crystal, space group, case, functional, remark, result
methylated amorphous SiO2 with 2.8 × 10¹⁴ Si-CH3/cm² and 1.4 × 10¹⁴ OH/cm² (SiOCH model), -, "reaction HCOOH → CH2O2(CH3)* (in which the surface's Si-C bond parts, with what it took from the surface in brackets), in-plane cell area 1.45 nm²", HSE06-D3(BJ)//r2SCAN+rVV10, r2SCAN+rVV10 missed its lab check on barriers; one patch of a glass that a learned potential made; the slab may have a lower form, transition-state energy relative to the adsorbed state 3.23 eV; transition-state energy relative to the separated reactants 2.45 eV
surface reaction Al(N(CH3)2)Br2(ads) → Al(N(CH3)2)Br(ads) + Br(ads) on aluminum-terminated Al3Ta(110), -, -, optB88-vdW//rev-vdW-DF2, this method puts whole depositions too far uphill, ΔE_r (each adsorbed species calculated separately) 0.42 eV
Al3YN4, Cm, "Cr_Y, ordered alloy", DD-RSH-CAM, less sure for a partly filled d or f shell; this method missed its lab check, transition level ε(+/0) measured from the VBM 2.17 eV; donor ionization energy (+/0) 2.10 eV; acceptor ionization energy (0/−) 3.49 eV; transition level ε(0/−) measured down from the CBM 0.78 eV
tetragonal (P42/nmc) HfO2 with Er on 6.25% of the cation sites and compensating vacancies on 1.56% of the O sites, -, "clamped to the polar phase's (001) plane at 0% biaxial strain, in its own lowest orientation, one quasi-random Hf30Er2O63 cell", DFT (PBEsol), "not checked against measurements; the tetragonal cell is distorted, and is tetragonal only on average", ⟨ε_∞⟩ 5.07
clean copper (111) surface, -, "reaction Hf(NMe2)4 → Hf(NMe2)3* + NMe2* (Hf(NMe2)4 = tetrakis(dimethylamido)hafnium) at a full inhibitor layer of pyrrole (bound by pyrrole → C4H4N* + ½ H2; 4.0 per nm²), in-plane cell area 1.48 nm²", r2SCAN+rVV10, "not checked against measurements; the inhibitors move aside, over an unknown barrier", "transition-state energy relative to the separated reactants -0.02 eV; transition-state energy relative to the adsorbed state 0.81 eV; reaction energy with the products still adsorbed, referenced to the separated reactants -0.95 eV"
adsorbate-free Mo(110), -, "C atom (bonded to 3 H and C; one of 3 alike) of intact adsorbed tBuCOOH, adsorbed at an areal density of 0.89/nm²", RPBE ΔSCF on r2SCAN+rVV10 geometries, not checked against measurements, "core-level C 1s binding-energy shift (relative to C bonded to 3 H and C in gaseous tBuCOOH, after adding the adsorbate-free surface's work function) -1.38 eV"
"SiMe3(OH) adsorbed on bare NiSi(010), in the setting Pnma, whose b is the shortest axis", -, molecularly adsorbed at 0.89 per nm², rev-vdW-DF2, "the thin slab distorts; the surface is metastable, as it has a lower form", shortest O_ads–Si_surf bond distance 1.84 Å
isolated system of one neutral palladium atom and one neutral hafnium atom, -, lowest-energy spin-unrestricted solution found, scalar-relativistic r2SCAN, -, net number of unpaired electrons at 1.5 Å 2; net number of unpaired electrons at 1.6 Å 2; net number of unpaired electrons at 1.8 Å 2; net number of unpaired electrons at 2 Å 2; net number of unpaired electrons at 2.2 Å 2